r²SCAN+rVV10 predicts that SnAg₂SbSe₄ (I4/mmm) has a mean net atomic charge of Ag from Bader analysis of 0.40 e, a mean net atomic charge of Sn from Bader analysis of 1.03 e, a mean net atomic charge of Sb from Bader analysis of 0.92 e and a mean net atomic charge of Se from Bader analysis of -0.69 e.

r²SCAN+rVV10 predicts that C₉H₁₇B₁₀NO (P1̄) has a distance to the convex hull of 239 meV per atom, an atomisation energy per atom of 4.86 eV/atom and a crystal density of 1.25 g/cm^3.

r2SCAN gives RhCr₈ (I4/mmm) a maximum spin moment within an atomic sphere of 2.61 Bohr magnetons and an altermagnetic stabilisation energy, min E_other − min E_AM of -408 meV per magnetic atom.

r2SCAN predicts that Al₂Nb₃N (P4₁32) has a ⟨V_Bader⟩(Nb) of 15.7 Å³, a ⟨V_Bader⟩(Al) of 14.8 Å³ and a ⟨V_Bader⟩(N) of 10.2 Å³.

HSE06 gives NiCu₂Rb₃F₉ (P3̄m1) a calculated band gap of 3.07 eV.

r²SCAN+U gives Mn₂Mg₁₁O₁₃ (Immm) an electron effective mass of 0.39 mₑ.

r2SCAN gives ZnNi₂Sc₂ (C2/c) an unscreened free-carrier plasma energy ħω_p of 3.24 eV, a minimum Drude plasma frequency over polarization directions of 2.61 eV, a lowest plasmon energy of 13.48 eV, a plasmonic figure of merit −ε′/ε″ at 633 nm of 0.14, an absorptance averaged over the solar spectrum in the opaque limit of 39 % and a visible light transmission (VLT) through a 10 nm film of 25 %.

r²SCAN + SOC predicts that Fe₁₅V₂Y₂ (R3̄m) has a total spin magnetisation (μ₀M_spin) of 1.43 T.

r2SCAN predicts that TaCoGa (P-62m) has a reflectance at 450 nm of 54 %, a reflectance at 550 nm of 55 %, a reflectance at 633 nm of 57 % and a reflectance at 650 nm of 57 %.

r2SCAN predicts that NpLaN₃ (Imma) has an electric field gradient V_zz at La of -11.0 ×10²¹ V/m², a lanthanum electric field gradient (EFG) asymmetry parameter of 0.71, a magnitude of e²qQ/h at the La site of 54.7 MHz and a highest-frequency La NQR line of 11.1 MHz.

r2SCAN gives BiCs₃O₄ (Imm2) a r²SCAN energy gap without spin-orbit interaction of 2.60 eV.

r2SCAN predicts that Al₈Ni₂Ca (Pbam) has a Ca 3d partial density of states at the Fermi level per eV per Ca atom of 0.31, a Ni 3d partial density of states at the Fermi level per eV per Ni atom of 0.29 and an Al 3p partial density of states at the Fermi level per eV per Al atom of 0.20.

r2SCAN predicts that Ga₂In₅Ag₄ (P1̄) (remark: metallic, and in good metals electrons carry most of the heat) has a K/μ of 4.66, a speed of longitudinal sound waves of 3.06 km/s, a shear wave velocity of 1.25 km/s, an average acoustic velocity of 1.42 km/s, a θ_Debye of 153 K and an amorphous limit of the lattice thermal conductivity of 0.41 W/(m·K).

r2SCAN predicts that MgCdAsO₄F (C2/c) has an energy separation ΔE to the next valence band of 0.00 eV.

r²SCAN+rVV10 gives AuAgLi₂I₄ (I4̄2m) a d_NN(Li–I) of 2.74 angstrom, a d_NN(Au–I) of 2.79 angstrom and a d_NN(Ag–I) of 2.82 angstrom.

r2SCAN gives GaZnZr₄ (I422) a 400–700 nm absorption cross section per volume of a sphere in water in the small-particle limit of 14 μm²/μm³ and a 700–1350 nm absorption cross section per volume of a sphere in water in the small-particle limit of 4.8 μm²/μm³.

r2SCAN gives AuCrSc₂C (P4/mmm) a 400–700 nm absorption cross section per volume of a sphere in water in the small-particle limit of 18 μm²/μm³ and a 700–1350 nm absorption cross section per volume of a sphere in water in the small-particle limit of 7.4 μm²/μm³.

r²SCAN+rVV10 predicts that the 119Sn Mössbauer parameters of SnAgNaI₄ (Imma) has a Sn Mössbauer isomer shift with respect to CaSnO₃ or SnO₂ of 4.06 mm/s, a quadrupole splitting ΔE_Q of Sn of 0.26 mm/s, an electric field gradient V_zz at Sn of -3.08 ×10²¹ V/m² and a tin electric field gradient (EFG) asymmetry parameter of 0.35.

r2SCAN gives Ni₉ZrY₂ (R3̄m) a modulus of elasticity in shear of 64.7 GPa, a Young's modulus of 170 GPa, a Poisson's coefficient ν of 0.32, a crystal density of 8.04 g/cm^3, a hydrostatic bulk modulus of 155 GPa and a universal anisotropy index A^U of 0.16.

r²SCAN+rVV10 predicts that Cd₂GeCl₆ (P3̄1m) has a Cl 3p-band center vs. VBM (occupied states) of -2.68 eV.

r2SCAN gives Sn₂V₃Nb₃ (Pmm2) a minimum V–V interatomic distance of 2.45 angstrom, a d_NN(Nb–V) of 2.53 angstrom, a minimum Nb–Nb interatomic distance of 2.55 angstrom and a d_NN(V–Sn) of 2.84 angstrom.

r2SCAN gives Pt₉Y₂Ca (R3̄m) a density of states at the Fermi level of 0.75 per eV per atom.

HSE06 predicts that Mn₂NiO₈ (P3̄) has a calculated band gap of 2.23 eV.

r2SCAN predicts that Sn₂Ga₃RhScY₂ (Amm2) has a V/N of 21.0 Å³ per atom.